DFT results

We ran r2SCAN meta-GGA on MgY2Ag (Fm-3m) and found that its density of states N(E) averaged over approximately EF ± 0.4 eV is 0.888 states/eV per atom. We ran SOGGA on N_{O} (next to 2 Sc and 2 Y) in O4Sc2Y (Cmcm, orthorhombic) (sublattice concentration 1/24) (remark: doubtful: it includes the strain energy of another functional's geometry) and found that its substitution energy is 2.34 eV. We ran r²SCAN+rVV10 on the (110) surface of CaBiO2I (Cmcm) (5.2 Å film) and found that its electron affinity (EA) is 1.77 eV. When CoHfSi (P4/nmm, tetragonal) is calculated with SevenNet-l3i5 (machine-learned potential) (remark: without LO-TO splitting), the highest optical phonon frequency at Γ is 395 1/cm.